DFT results

With scalar-relativistic r²SCAN, we obtain for an isolated pair of neutral As and Kr atoms (lowest electronic state found, classical scattering by the repulsive part of the potential, by centre-of-mass energy) (remark: not checked against measurements) a momentum transfer cross-section σmt at a collision energy of 100 eV of 4.45 Å², a momentum transfer cross-section σmt at a collision energy of 300 eV of 2.66 Å², a momentum transfer cross-section σmt at a collision energy of 1000 eV of 1.43 Å² and a momentum transfer cross-section σmt at a collision energy of 3000 eV of 0.749 Å².
With RPBE ΔSCF on r²SCAN+rVV10 geometries, we obtain for a Xe atom (bonded to Ru of the surface) of reacted XeF2 (split into Xe (on Ru), F (on Al) and F (on Al and Ru)) on clean RuAl(110) surface (coverage = 1.00/nm2) (remark: not checked against measurements; other products may be lower) a work-function-corrected Xe 3d5/2 binding energy shift vs. Xe with 2 bonded F neighbours in XeF2 vapour (Φ of the adsorbate-free surface added) of -4.65 eV.
With ωB97M-V//r²SCAN+rVV10, we obtain for the reaction In* + F* + SiCl4(g) → InCl* + SiFCl3(g) at a top In atom (originally bonded to 6 F) on InF3(01-12) slab (1.17 nm^2 surface supercell) (remark: not checked against measurements) a reaction energy ΔE for taking up the ligand of -0.85 eV.
Calculations on the etch step (*Ge)(*GeF)(*Si)SiF + HF(g) → (*Ge)(*Si)SiF2 + *GeHF (HF breaking the Si-Ge dimer bond) on Si0.5Ge0.5(100)-(2×1), with one F on each dimer atom (at a site where one Si atom starts bonded to F at 1.59, Si at 2.36, Ge at 2.39, Ge at 2.47 Å, 1.22 nm² cell) with transition-state theory on HSE06-D3(BJ)//r²SCAN+rVV10 (remark: r2SCAN+rVV10 missed its lab check on barriers; one random arrangement of the alloy) yield a log10 of the rate per vacant site in s⁻¹ for barrier crossing from the gas phase, 1 Torr and 25 °C of -13.7, a log10 of the rate per vacant site in s⁻¹ for barrier crossing from the gas phase, 1 Torr and 250 °C of -6.5, a log10 of the rate per vacant site in s⁻¹ for barrier crossing from the gas phase, 1 Torr and 600 °C of -2.6, a log10 of the rate coefficient in s⁻¹ for crossing the activation barrier from the adsorbed state, 25 °C of -9.3, a log10 of the rate coefficient in s⁻¹ for crossing the activation barrier from the adsorbed state, 250 °C of 0.2 and a log10 of the rate coefficient in s⁻¹ for crossing the activation barrier from the adsorbed state, 600 °C of 5.2.